First-principles data

1. wurtzite AlN (P63mc), Be on Al's site next to Mg on Al's site, in its lowest form at each charge: DD-r2SCAN (remark: not checked against measurements) lowest eigenvalue of the elastic dipole tensor in charge state 0 (positive for lattice expansion) 2.7 eV, median of the three elastic dipole tensor eigenvalues for the defect with charge 0 (positive when the crystal tends to expand) 5.7 eV, elastic dipole tensor, max. principal value (q = 0, > 0 for expansion) 7.8 eV
2. α-quartz silica, pair made of Al at the Si position and Ga at the Si position, most stable geometry for each charge state: r2SCAN (remark: the pair may not be bound; not checked against measurements) lowest principal value of the elastic dipole tensor for q = -2, EF = E_VBM (positive = expansive) 1.4 eV, intermediate principal value of the elastic dipole tensor (positive = expansive) for charge state -2, Fermi level at the VBM 3.2 eV, P1 in the -2 charge state for EF = Ev (elastic dipole principal values ordered P1 ≥ P2 ≥ P3, positive for dilatation of the crystal) 6.0 eV
3. 4H-SiC (P63mc), B on Si's site next to interstitial C, in its lowest form at each charge: HSE06 (remark: not checked against measurements) lowest eigenvalue of the elastic dipole tensor in charge state 0 (positive for lattice expansion) -6.2 eV, median of the three elastic dipole tensor eigenvalues for the defect with charge 0 (positive when the crystal tends to expand) -4.3 eV, elastic dipole tensor, max. principal value (q = 0, > 0 for expansion) 22.3 eV
4. corundum (alumina), pair made of Ga at the Al position and a native O interstitial, most stable geometry for each charge state: r2SCAN (remark: not checked against measurements) lowest eigenvalue of the elastic dipole tensor in charge state 0 (positive for lattice expansion) 13.3 eV, median of the three elastic dipole tensor eigenvalues for the defect with charge 0 (positive when the crystal tends to expand) 15.9 eV, elastic dipole tensor, max. principal value (q = 0, > 0 for expansion) 22.4 eV
5. cubic boron arsenide, pair made of Si at the B position and a B vacancy, most stable geometry for each charge state: r2SCAN (remark: not checked against measurements) lowest principal value of the elastic dipole tensor for q = -1, EF = E_VBM (positive = expansive) 2.9 eV, intermediate principal value of the elastic dipole tensor (positive = expansive) for charge state -1, Fermi level at the VBM 12.4 eV, P1 in the -1 charge state for EF = Ev (elastic dipole principal values ordered P1 ≥ P2 ≥ P3, positive for dilatation of the crystal) 14.1 eV
6. ordered Hf₀.₅Zr₀.₅O₂ (Pc, no. 7), pair made of Si at the Hf position and W at the Hf position, ordered phase of the alloy, minimum-energy defect configuration at each q: DD-r2SCAN (remark: not checked against measurements) lowest principal value of the elastic dipole tensor for q = +2, EF = E_VBM (positive = expansive) -20.6 eV, intermediate principal value of the elastic dipole tensor (positive = expansive) for charge state +2, Fermi level at the VBM -8.1 eV, P1 in the +2 charge state for EF = Ev (elastic dipole principal values ordered P1 ≥ P2 ≥ P3, positive for dilatation of the crystal) 6.7 eV
7. β-Ga2O3 (C2/m), Be on Ga's site next to S on O's site, in its lowest form at each charge: DD-r2SCAN (remark: not checked against measurements) lowest principal value of the elastic dipole tensor for q = +1, EF = E_VBM (positive = expansive) -7.9 eV, intermediate principal value of the elastic dipole tensor (positive = expansive) for charge state +1, Fermi level at the VBM 4.3 eV, P1 in the +1 charge state for EF = Ev (elastic dipole principal values ordered P1 ≥ P2 ≥ P3, positive for dilatation of the crystal) 13.4 eV
8. fcc nickel, S on a lattice site: RPBE (remark: this method missed its lab check) lowest principal elastic dipole moment (positive sign: defect expands the lattice) 2.2 eV, intermediate eigenvalue of the elastic dipole tensor (positive for lattice expansion) 2.2 eV, highest principal component of the elastic dipole tensor, P_max (positive for expansion of the host) 3.4 eV
9. rutile SnO2 (P42/mnm), Nb on Sn's site next to Zn on Sn's site, in its lowest form at each charge: HSEsol (remark: the supercell may bias an open shell's anisotropy; not checked against measurements) lowest principal value of the elastic dipole tensor for q = +1, EF = E_VBM (positive = expansive) -1.3 eV, intermediate principal value of the elastic dipole tensor (positive = expansive) for charge state +1, Fermi level at the VBM -0.5 eV, P1 in the +1 charge state for EF = Ev (elastic dipole principal values ordered P1 ≥ P2 ≥ P3, positive for dilatation of the crystal) 3.7 eV
10. zinc-blende ZnSe (F4̄3m, no. 216), zinc divacancy, most stable geometry for each charge state: r2SCAN (remark: the pair may not be bound; not checked against measurements) lowest principal value of the elastic dipole tensor for q = -4, EF = E_VBM (positive = expansive) -7.8 eV, intermediate principal value of the elastic dipole tensor (positive = expansive) for charge state -4, Fermi level at the VBM -7.0 eV, P1 in the -4 charge state for EF = Ev (elastic dipole principal values ordered P1 ≥ P2 ≥ P3, positive for dilatation of the crystal) -6.8 eV
11. wurtzite gallium nitride, pair made of Li at the Ga position and S at the N position, most stable geometry for each charge state: DD-r2SCAN (remark: not checked against measurements) lowest eigenvalue of the elastic dipole tensor in charge state 0 (positive for lattice expansion) 12.2 eV, median of the three elastic dipole tensor eigenvalues for the defect with charge 0 (positive when the crystal tends to expand) 16.4 eV, elastic dipole tensor, max. principal value (q = 0, > 0 for expansion) 17.5 eV
12. monoclinic ZrO2 (P21/c), Al on Zr's site next to N on O's site, in its lowest form at each charge: DD-r2SCAN (remark: the supercell may bias an open shell's anisotropy; not checked against measurements) lowest principal value of the elastic dipole tensor for q = +3, EF = E_VBM (positive = expansive) -5.4 eV, intermediate principal value of the elastic dipole tensor (positive = expansive) for charge state +3, Fermi level at the VBM 4.3 eV, P1 in the +3 charge state for EF = Ev (elastic dipole principal values ordered P1 ≥ P2 ≥ P3, positive for dilatation of the crystal) 6.7 eV